Calculated properties

GGA-PBEsol predicts that Hf diffusion along the coincidence interface of Rh(111) with O-terminated α-quartz SiO₂(0001) (13:4 surface unit cells, twist angle 13.9°, in-plane strain in SiO₂ of -1.5% and -1.5%) (remark: the same calculation in r2SCAN missed its lab check; an idealized interface; metastable, as the host can rebuild around the defect) has an activation energy for migration of the Hf–vacancy pair on Rh sites along [1̄01] of 2.48 eV, an activation energy for migration of the Hf–vacancy pair on Rh sites along [12̄1] of 2.48 eV, a hafnium interstitial or interstitialcy migration barrier in the [1̄01] direction of 2.13 eV and a hafnium interstitial or interstitialcy migration barrier in the [12̄1] direction of 2.13 eV.